First-principles data

ScPtCo2 in P4/mmm, at 10 GPa by r2SCAN -> magnetization M 0.69 μB/atom
Sc2CoAg in P4/mmm by PBEsol (remark: doubtful) -> magnetization M 0.09 μB/atom
ScVO2Br2 in Pmm2 by TASK -> magnetization M 0.33 μB/atom
Ca2Fe3CoSi4 in C222 by rVV10 -> magnetization M 0.12 μB/atom